Calculated properties

According to r²SCAN+rVV10, InCr3VTe8 (space group R3m) has a nearest neighbours (V–Te) of 2.68 Å, a nearest neighbours (Cr–Te) of 2.71 Å and a nearest neighbours (In–Te) of 2.75 Å.
According to r2SCAN, MgHgZn2S4 (space group #121) has a nearest neighbours (Zn–S) of 2.35 Å, a nearest neighbours (Mg–S) of 2.44 Å and a nearest neighbours (Hg–S) of 2.55 Å.
According to r²SCAN+rVV10, K2PtAs2 (space group #63) has a nearest neighbours (As–As) of 2.43 Å, a nearest neighbours (Pt–As) of 2.51 Å, a nearest neighbours (K–Pt) of 3.27 Å and a nearest neighbours (K–As) of 3.29 Å.
According to r²SCAN+rVV10, CsHoCoSe3 (space group #63) has a nearest neighbours (Co–Se) of 2.40 Å, a nearest neighbours (Ho–Se) of 2.82 Å and a nearest neighbours (Cs–Se) of 3.59 Å.
According to r2SCAN, cubic dimagnesium silicide has a nearest neighbours (Mg–Si) of 2.74 Å.
According to r²SCAN+rVV10, antiperovskite Ba3SnO (space group Pm-3m) has a nearest neighbours (Ba–O) of 2.72 Å and a nearest neighbours (Ba–Sn) of 3.84 Å.
According to r²SCAN+U, Ti3O5F (space group P-1) has a nearest neighbours (Ti–O) of 1.81 Å and a nearest neighbours (Ti–F) of 2.05 Å.
At the r2SCAN level, Sr3Lu4O9 (space group R32) shows a nearest neighbours (Lu–O) of 2.15 Å and a nearest neighbours (Sr–O) of 2.44 Å.
At the r2SCAN level, In2IrO6 (space group #58) shows a nearest neighbours (Ir–O) of 1.88 Å and a nearest neighbours (In–O) of 2.10 Å.
At the r²SCAN+U level, Ba3MnNb2O9 (space group P-3m1) shows a nearest neighbours (Nb–O) of 1.92 Å, a nearest neighbours (Mn–O) of 2.18 Å and a nearest neighbours (Ba–O) of 2.89 Å.
At the r2SCAN level, Cu3TeS3Cl (space group #160) shows a nearest neighbours (Cu–S) of 2.28 Å, a nearest neighbours (Te–S) of 2.42 Å and a nearest neighbours (Cu–Cl) of 2.45 Å.
At the r²SCAN+rVV10 level, Ba2GaSnP (space group P21/m) shows a nearest neighbours (Ga–P) of 2.28 Å, a nearest neighbours (Ga–Sn) of 2.70 Å and a nearest neighbours (Ba–P) of 3.08 Å.